{"formula": "rock-salt lead selenide", "sg": "Fm3̄m", "case": "(110) face, d_slab = 8.7 Å", "xc": "DFT-PBEsol", "electron affinity [eV]": 3.73, "measured": "PbSe (Fm-3m): electron affinity = 4.2 eV"}
{"formula": "Zr₄NiPd₃Sn₄", "sg": "P4̄3m", "xc": "PET-OMat-S (machine-learned potential)", "transverse speed of sound in a polycrystal [km/s]": 2.710, "elastic Debye temperature [K]": 325.3}